DFT results

Ca1 Co7 Er3 Si7 [P4/nmm] by PBEsol -> bulk modulus 106 GPa
Al3 Cr1 O6 [R3] by r2SCAN+U -> formation energy -3.1 eV/atom
O1 V1 [Pm3̄m] by r2SCAN -> largest atomic moment 0.63 μB, magnetisation 0.05 T, size of the spin polarisation at Fermi level 15 %, lead of parallel spins over the best other order -7.7 meV per magnetic atom
V8S7 [Pm] by r2SCAN -> shear modulus 59 GPa, Young's modulus 145 GPa
hP6-WB₂(213̄0) slab by r2SCAN -> work function 4.4 eV
skippenite (Bi2TeSe2) [R-3m] by HSE06+D3 -> formation energy -0.3 eV/atom; vs observed: formation enthalpy = -128 kJ/mol, or -0.265 eV/atom
LaBO3 [C2/c] by HSEsol -> formation energy -3.3 eV/atom
cubic antiperovskite Ni₃GaN(110) slab, nonmagnetic calculation by r2SCAN -> surface energy 1.5 J/m2
ZnCoP2S6 [P21] by HSE06 -> theoretical least direct gap 2.67 eV
Ca1 La2 O6 Sn1 [P2₁/c] by r2SCAN+rVV10 -> density 6.23 g/cm³, energy above competing phases -11 meV/atom, cohesive energy 6.29 eV/atom
Fe1 Mn2 Ru5 [P4/mmm] by r2SCAN -> density 10.43 g/cm³, energy above competing phases 67 meV/atom, cohesive energy 5.31 eV/atom, states at Fermi level 0.85 per eV per atom
Ba1 Co2 La2 O8 Th1(101) slab [P4/mmm] by r2SCAN -> surface energy 0.9 J/m2